Calculated properties

clean (110) surface of RuAl, surface Ru atom (bonded to H, 6 Al and 4 Ru, and to C of the adsorbate; 0.1 Å above the adsorbate-free surface's top heavy atom) beside reacted HCOOH (split into CHO2 (on Al and Ru) and H (on Ru)), coverage 1.00 per nm² by RPBE ΔSCF on r²SCAN+rVV10 geometries (remark: its lab check passed, but had no case like this; other products may be lower) -> ΔEB(Ru 3d5/2) relative to the substrate line 0.47 eV